Calculated properties

formula, symmetry, theory, V/N [A^3/atom]
orthorhombic Be₂PN₃, Cmc2₁, r²SCAN, 7.8